Simulation summary

crystal; method; remark; electronic dielectric constant; static permittivity ε_s
a-As-Se-S-Si (31 at.% Se, 27 at.% S and 11 at.% Si, balance As); r2SCAN+rVV10; a learned potential made the glass; 6.22; 8.47
a-S-Sb-Se-Ge (22 at.% Sb, 13 at.% Se and 12 at.% Ge, balance S); r2SCAN+rVV10; a learned potential made the glass; 6.67; 15.7
amorphous silicon aluminum zirconium oxide (Si0.5Al0.29Zr0.21O1.855); r2SCAN+rVV10; a learned potential made the glass; 2.82; 7.29
amorphous hafnium tantalum oxide (Hf0.52Ta0.48O2.24); r2SCAN+rVV10; a learned potential made the glass; 4.45; 19.9
amorphous aluminum barium hafnium strontium oxide (Al0.53Ba0.22Hf0.13Sr0.12O1.395); r2SCAN+rVV10; a learned potential made the glass; 3.14; 12.6
a-In-Ge-O (cation ratio In:Ge = 85:15); r2SCAN+rVV10; a learned potential made the glass; 4.32; 15.8
amorphous Al80Zr20 oxide; r2SCAN+rVV10; a learned potential made the glass; 3.22; 12.9
melt-quenched amorphous 93SiO2–7TiO2 (mol%); r2SCAN+rVV10; "a learned potential made the glass; the cells have voids"; 2.20; 4.06
a-As-Se-Si (36 at.% Se and 20 at.% Si, balance As); r2SCAN+rVV10; a learned potential made the glass; 7.46; 9.21
a-ZTO (Zn:Sn = 57:43); r2SCAN+rVV10; a learned potential made the glass; 4.32; 15.9
a-(Al0.95La0.05)2O3; r2SCAN+rVV10; a learned potential made the glass; 2.90; 9.41
a-(Al0.62Y0.38)2O3; r2SCAN+rVV10; a learned potential made the glass; 3.25; 13.6
amorphous lanthanum germanium tellurium oxide (La0.36Ge0.09Te0.55O1.82); r2SCAN+rVV10; a learned potential made the glass; 4.01; 16.6
amorphous Ge38As31Se31; r2SCAN+rVV10; a learned potential made the glass; 13.2; 17.8
amorphous indium zinc tungsten oxide (In0.61Zn0.24W0.15O1.605); r2SCAN+rVV10; a learned potential made the glass; 4.46; 18.0
a-(Hf0.55Zr0.29Si0.16)O2; r2SCAN+rVV10; a learned potential made the glass; 4.15; 17.8